PBEsol run on Lu₂TaNbO₈ (P2, monoclinic) (remark: doubtful: it includes the strain energy of another functional's geometry) finished: energy of mixing from LuTaO4 and LuNbO4 in the P2/c structure = 9.494 meV/atom